First-principles data

At the r²SCAN level, La₃C₃Cl₂ in P2₁/c shows an electron occupation of the 5d subshell per lanthanum atom of 1.8, a centre of gravity of the occupied La 5d states with respect to the Fermi energy of -3.42 eV, an electron occupation of the 4f subshell per lanthanum atom of 0.2, a centre of gravity of the occupied La 4f states with respect to the Fermi energy of -2.73 eV, an electron occupation of the 2p subshell per carbon atom of 3.0 and a centre of gravity of the occupied C 2p states with respect to the Fermi energy of -4.23 eV.

At the r²SCAN+U+rVV10 level, BaCa₂MnCl₈ in P2/m shows an electron occupation of the 5p subshell per barium atom of 6.0, a Ba 5p-band center vs. VBM (occupied states) of -10.99 eV, an electron occupation of the 3d subshell per manganese atom of 5.2, a Mn 3d-band center vs. VBM (occupied states) of -2.59 eV, an electron occupation of the 3p subshell per chlorine atom of 5.8 and a Cl 3p-band center vs. VBM (occupied states) of -1.86 eV.

According to r²SCAN, Ca₆Ag₂S in P2₁/c has an electron occupation of the 4d subshell per silver atom of 9.9, a centre of gravity of the occupied Ag 4d states with respect to the Fermi energy of -5.06 eV, an electron occupation of the 3p subshell per sulfur atom of 5.5 and a centre of gravity of the occupied S 3p states with respect to the Fermi energy of -4.54 eV.

At the r²SCAN level, Ti2W4Al3C3 in C2/c shows an electron occupation of the 3d subshell per titanium atom of 2.9, a centre of gravity of the occupied Ti 3d states with respect to the Fermi energy of -2.83 eV, an electron occupation of the 5d subshell per tungsten atom of 4.9, a centre of gravity of the occupied W 5d states with respect to the Fermi energy of -3.81 eV, an electron occupation of the 3p subshell per aluminum atom of 2.3 and a centre of gravity of the occupied Al 3p states with respect to the Fermi energy of -3.77 eV.

At the r²SCAN level, AuGeTeO₆ in C2/c shows an electron occupation of the 5s subshell per tellurium atom of 0.8, a Te 5s-band center vs. VBM (occupied states) of -11.04 eV, an electron occupation of the 5p subshell per tellurium atom of 1.3, a Te 5p-band center vs. VBM (occupied states) of -6.71 eV, an electron occupation of the 2p subshell per oxygen atom of 5.0 and an O 2p-band center vs. VBM (occupied states) of -4.08 eV.

At the r²SCAN+rVV10 level, Cs₂KTlAs₂ in Ibam shows an electron occupation of the 5p subshell per cesium atom of 5.9, a Cs 5p-band center vs. VBM (occupied states) of -9.55 eV, an electron occupation of the 3p subshell per potassium atom of 6.0, a K 3p-band center vs. VBM (occupied states) of -14.51 eV, an electron occupation of the 6s subshell per thallium atom of 1.3 and a Tl 6s-band center vs. VBM (occupied states) of -5.95 eV.

At the r²SCAN level, MgNi₄Sn in F-43m shows an electron occupation of the 3d subshell per nickel atom of 8.9, a centre of gravity of the occupied Ni 3d states with respect to the Fermi energy of -1.86 eV, an electron occupation of the 5s subshell per tin atom of 1.6, a centre of gravity of the occupied Sn 5s states with respect to the Fermi energy of -8.34 eV, an electron occupation of the 5p subshell per tin atom of 3.2 and a centre of gravity of the occupied Sn 5p states with respect to the Fermi energy of -4.41 eV.

At the r²SCAN level, Pd₃V₂S₈ in Pbam shows an electron occupation of the 4d subshell per palladium atom of 8.7, a Pd 4d-band center vs. VBM (occupied states) of -3.39 eV, an electron occupation of the 3d subshell per vanadium atom of 3.8, a V 3d-band center vs. VBM (occupied states) of -2.53 eV, an electron occupation of the 3p subshell per sulfur atom of 4.4 and a S 3p-band center vs. VBM (occupied states) of -3.19 eV.

At the r²SCAN level, LaYGaGe in Amm2 shows an electron occupation of the 5d subshell per lanthanum atom of 2.3, a centre of gravity of the occupied La 5d states with respect to the Fermi energy of -1.81 eV, an electron occupation of the 4f subshell per lanthanum atom of 0.1, a centre of gravity of the occupied La 4f states with respect to the Fermi energy of -1.47 eV, an electron occupation of the 4d subshell per yttrium atom of 1.9 and a centre of gravity of the occupied Y 4d states with respect to the Fermi energy of -1.78 eV.

According to r²SCAN+rVV10, K₂PtTeSe in Imm2 has an electron occupation of the 3p subshell per potassium atom of 6.0, a K 3p-band center vs. VBM (occupied states) of -14.18 eV, an electron occupation of the 5d subshell per platinum atom of 9.0, a Pt 5d-band center vs. VBM (occupied states) of -2.47 eV, an electron occupation of the 5s subshell per tellurium atom of 1.8 and a Te 5s-band center vs. VBM (occupied states) of -10.99 eV.

At the r²SCAN level, Ca₂CuAl₂ in Immm shows an electron occupation of the 3d subshell per copper atom of 9.8, a centre of gravity of the occupied Cu 3d states with respect to the Fermi energy of -3.15 eV, an electron occupation of the 3p subshell per aluminum atom of 3.0 and a centre of gravity of the occupied Al 3p states with respect to the Fermi energy of -2.20 eV.

According to r²SCAN+rVV10, C₁₂H₉BrN₂O₂S in P-1 has an electron occupation of the 2p subshell per carbon atom of 2.7, a C 2p-band center vs. VBM (occupied states) of -5.66 eV, an electron occupation of the 1s subshell per hydrogen atom of 0.6, a H 1s-band center vs. VBM (occupied states) of -6.94 eV, an electron occupation of the 2p subshell per oxygen atom of 4.8 and an O 2p-band center vs. VBM (occupied states) of -4.97 eV.

According to r²SCAN, Mn₂CrGa in P4/mmm has an electron occupation of the 3d subshell per manganese atom of 5.6, a centre of gravity of the occupied Mn 3d states with respect to the Fermi energy of -3.25 eV, an electron occupation of the 3d subshell per chromium atom of 4.9, a centre of gravity of the occupied Cr 3d states with respect to the Fermi energy of -2.61 eV, an electron occupation of the 4s subshell per gallium atom of 1.3 and a centre of gravity of the occupied Ga 4s states with respect to the Fermi energy of -7.21 eV.

According to r²SCAN, U₂Co₃Si₅ in Ibam has an electron occupation of the 6d subshell per uranium atom of 3.1, a centre of gravity of the occupied U 6d states with respect to the Fermi energy of -3.59 eV, an electron occupation of the 5f subshell per uranium atom of 2.9, a centre of gravity of the occupied U 5f states with respect to the Fermi energy of -0.86 eV, an electron occupation of the 3d subshell per cobalt atom of 8.0 and a centre of gravity of the occupied Co 3d states with respect to the Fermi energy of -2.12 eV.

At the r²SCAN level, Sc₃CuGa₂ in P-3m1 shows an electron occupation of the 3d subshell per scandium atom of 1.9, a centre of gravity of the occupied Sc 3d states with respect to the Fermi energy of -1.91 eV, an electron occupation of the 3d subshell per copper atom of 9.7, a centre of gravity of the occupied Cu 3d states with respect to the Fermi energy of -3.21 eV, an electron occupation of the 4s subshell per gallium atom of 1.2 and a centre of gravity of the occupied Ga 4s states with respect to the Fermi energy of -6.69 eV.

At the r²SCAN+rVV10 level, Ba3Cu in Cmcm shows an electron occupation of the 5p subshell per barium atom of 6.0, a centre of gravity of the occupied Ba 5p states with respect to the Fermi energy of -14.39 eV, an electron occupation of the 3d subshell per copper atom of 9.9 and a centre of gravity of the occupied Cu 3d states with respect to the Fermi energy of -2.76 eV.

According to r²SCAN, Ti₃S₄ in Cmmm has an electron occupation of the 3d subshell per titanium atom of 2.8, a centre of gravity of the occupied Ti 3d states with respect to the Fermi energy of -3.08 eV, an electron occupation of the 3p subshell per sulfur atom of 4.7 and a centre of gravity of the occupied S 3p states with respect to the Fermi energy of -4.71 eV.

At the r²SCAN level, ordered W₀.₅Mo₀.₅Cr in Fm-3m shows an electron occupation of the 5d subshell per tungsten atom of 4.8, a centre of gravity of the occupied W 5d states with respect to the Fermi energy of -3.03 eV, an electron occupation of the 4d subshell per molybdenum atom of 5.2, a centre of gravity of the occupied Mo 4d states with respect to the Fermi energy of -3.06 eV, an electron occupation of the 3d subshell per chromium atom of 5.2 and a centre of gravity of the occupied Cr 3d states with respect to the Fermi energy of -2.31 eV.

At the r²SCAN level, Sr₂Ir₂InSn₃ in Cm shows an electron occupation of the 5d subshell per iridium atom of 8.3, a centre of gravity of the occupied Ir 5d states with respect to the Fermi energy of -2.43 eV, an electron occupation of the 5s subshell per indium atom of 1.3, a centre of gravity of the occupied In 5s states with respect to the Fermi energy of -5.62 eV, an electron occupation of the 5p subshell per indium atom of 2.3 and a centre of gravity of the occupied In 5p states with respect to the Fermi energy of -2.76 eV.

According to r²SCAN+rVV10, Y₅IrTe₄ in I4/mmm has an electron occupation of the 4d subshell per yttrium atom of 2.1, a centre of gravity of the occupied Y 4d states with respect to the Fermi energy of -3.01 eV, an electron occupation of the 5d subshell per iridium atom of 8.1, a centre of gravity of the occupied Ir 5d states with respect to the Fermi energy of -2.71 eV, an electron occupation of the 5s subshell per tellurium atom of 1.6 and a centre of gravity of the occupied Te 5s states with respect to the Fermi energy of -12.45 eV.

At the r²SCAN level, Ca₃Mn₂Cu₂As₄ in P-3m1 shows an electron occupation of the 3d subshell per manganese atom of 5.5, a Mn 3d-band center vs. VBM (occupied states) of -3.95 eV, an electron occupation of the 3d subshell per copper atom of 9.8, a Cu 3d-band center vs. VBM (occupied states) of -3.50 eV, an electron occupation of the 4s subshell per arsenic atom of 1.7 and an As 4s-band center vs. VBM (occupied states) of -11.66 eV.

According to r²SCAN+rVV10, BaHg₃Sb in I4mm has an electron occupation of the 5p subshell per antimony atom of 4.5 and a centre of gravity of the occupied Sb 5p states with respect to the Fermi energy of -2.61 eV.

According to r²SCAN, ScGaTeO₆ in P-31c has an electron occupation of the 5s subshell per tellurium atom of 0.7, a Te 5s-band center vs. VBM (occupied states) of -9.05 eV, an electron occupation of the 5p subshell per tellurium atom of 1.2, a Te 5p-band center vs. VBM (occupied states) of -5.09 eV, an electron occupation of the 2p subshell per oxygen atom of 5.0 and an O 2p-band center vs. VBM (occupied states) of -2.25 eV.

At the r²SCAN+rVV10 level, Na₂Y(CO₃)₂(OH) in C2/c shows an electron occupation of the 2p subshell per oxygen atom of 4.8 and an O 2p-band center vs. VBM (occupied states) of -2.97 eV.